Simulation summary

formula; system; functional; remark; result
reaction intermediate for cleavage of the Hf–O bond in Hf(OH)₃-OHf(OH)₃ (HfO₂ cluster model) by HCl in aqueous solution; "3 further explicit waters, etchant at 1 mol/L, its parts already together, a path on which the metal first binds the new group; at this point: with the bond whole and a new group other than water on the metal"; B3LYP-D4/C-PCM; -; "Hf-O distance (bond to the leaving group) 2.197 Å; Hf-Cl distance (new bond) 2.579 Å; angle between the new bond and the bond to the leaving group 84 degrees"
gaseous HfOI; name: iodooxohafnium; ωB97X-D3(BJ); -; "Hf-O distance 1.734 Å; Hf-I distance 2.680 Å; I-Hf-O angle 113 degrees"
first intermediate in the aqueous cleavage of the Hf-O bond of Hf(OH)3-OAl(OH)2(H2O) (a cluster model of doped or mixed HfO2) by HF2⁻; "3 further explicit waters, etchant at 1 mol/L, a path on which the metal first binds the new group; at this point: with the bond whole and a new group other than water on the metal"; B3LYP-D4/C-PCM; -; "Hf-O distance (bond to the leaving group) 2.228 Å; Hf-F distance (new bond) 1.995 Å; angle between the new bond and the bond to the leaving group 90 degrees"
intermediate of the gas-phase reaction HfCp2Cl2 + HOSiH2OSiH2OH → Hf(OSiH2OSiH2OH)CpCl2 + CpH; "singlet, whose only reacting bonds are the old H-O and the new Hf-O and the new H-C; path: direct proton transfer from the second OH; second reactant: a molecular model of a pair of neighbouring silanols; surface modeled: silica"; ωB97X-D3(BJ); -; "Hf-O distance (bond that the reaction forms) 2.35 Å; Hf-O Mayer bond order (bond that the reaction forms) 0.32; H-C distance (bond that the reaction forms) 1.10 Å; H-C Mayer bond order (bond that the reaction forms) 0.91; H-O distance (bond that the reaction forms) 3.52 Å; H-O Mayer bond order (bond that the reaction forms) 0.00"
transition state of the gas-phase reaction Hf(CH3O)3Cp + HOSiH2OSiH2OH → Hf(OSiH2OSiH2OH)(CH3O)3 + CpH; "singlet path, step 1 of 2; path: direct proton transfer from the second OH; second reactant: a molecular model of a pair of neighbouring silanols; surface modeled: silica"; ωB97X-D3(BJ); -; "Hf-O distance (bond that the reaction forms) 2.39 Å; Hf-O Mayer bond order (bond that the reaction forms) 0.28; H-C distance (bond that the reaction forms) 1.38 Å; H-C Mayer bond order (bond that the reaction forms) 0.49; H-O distance (bond that the reaction forms) 2.89 Å; H-O Mayer bond order (bond that the reaction forms) 0.00"
second intermediate in the aqueous cleavage of the Hf-O bond of Hf(OH)3-OSi(OH)3 (a cluster model of a silicate of Hf) by F⁻; "3 further explicit waters, etchant at 1 mol/L, a path on which the metal first binds the new group; at this point: with the bond whole and a new group other than water on the metal"; B3LYP-D4/C-PCM; -; "Hf-O distance (bond to the leaving group) 2.428 Å; Hf-F distance (new bond) 2.027 Å; angle between the new bond and the bond to the leaving group 82 degrees"
gas-phase reaction HfI4 + Si(OH)2(OSiH3)2 → Hf(OSi(OH)(OSiH3)2)I3 + HI; "second reactant: a molecular model of a geminal silanol; surface modeled: silica"; ωB97X-D3(BJ); the new group bends back onto the metal, which a surface may not allow; "Hf-O distance (new bond in the first product) 1.96 Å; Hf-O Mayer bond order (new bond in the first product) 1.03; Hirshfeld charge on the Hf in the first product 0.52 e"
the second intermediate in the aqueous cleavage of the Hf-O bond of Hf(OH)3-OHf(OH)3 (a cluster model of HfO2) by F⁻; "no further explicit waters, etchant at 1 mol/L, a path on which the metal first binds the new group; at this point: with the bond whole and a new group other than water on the metal"; B3LYP-D4/C-PCM; -; "Hf-O distance (bond to the leaving group) 2.209 Å; Hf-F distance (new bond) 2.005 Å; angle between the new bond and the bond to the leaving group 179 degrees"